Computed values

Formula; Symmetry; System; Functional; Remark; Result
a-Si3N4 slab carrying 4.3 F and 4.3 NH per nm² of surface; -; etch step (*N)3SiF + HCl(g) → (*N)2SiClF + *NH (HCl breaking the Si-N back bond), 1.16 nm² slab cell, reaction at the Si with starting bonds of 1.58 Å to F and 1.73, 1.77 and 1.80 Å to N, of which the 1.77 Å one is cleaved; r2SCAN+rVV10; "this method missed its lab check on barriers; a higher saddle may lie on the way; its edge-sharing tetrahedra may be unusually reactive; one patch of a glass that a learned potential made; one site of one small amorphous model; the saddle covers only a later part of the step; the saddle covers only part of the step; the surface is metastable, as it has a lower form"; reverse barrier 0.54 eV
XeF2 adsorbed on α-cristobalite SiO2(101) with 4.9 × 10¹⁴ single silanols per cm²; -; intact molecule, surface coverage 0.61 nm^-2; r2SCAN+rVV10; at best metastable, as a reacted form is lower in r2SCAN+rVV10; "shortest hydrogen bond (O-H···F, from the surface's H to the acceptor) 1.84 Å; largest change in Xe-F bond length on adsorption 0.015 Å"
amorphous InGaZnO4; -; "Zn atom (neighbours O at 1.97, 2.05, 2.12 and 2.15 Å; H at 1.70 Å; nearest metal Ga at 2.87 Å; 1.7 Å from the defect) at interstitial H (charge -1; as H on metal; nearest metals Zn at 1.7 Å, Ga at 1.9 Å, In at 3.0 Å, In at 3.3 Å and Zn at 3.4 Å)"; r2SCAN ΔSCF; "not checked against measurements; a learned potential made the glass; usually not the lowest form at this charge; without the cell's charged background, about 0.2 eV higher per unit of positive charge"; core-level Zn 2p binding-energy shift (relative to its element's mean in the defect-free film) -0.39 eV
monoclinic HfO2; P21/c; Si on Hf's site next to interstitial Cu, in its lowest form at each charge; DD-r2SCAN; not checked against measurements; "lowest principal value of the elastic dipole (positive if it expands the crystal) (charge +1, Fermi level at the valence band top) -14.8 eV; middle principal value of the elastic dipole (positive if it expands the crystal) (charge +1, Fermi level at the valence band top) -1.1 eV; highest principal value of the elastic dipole (positive if it expands the crystal) (charge +1, Fermi level at the valence band top) 10.0 eV"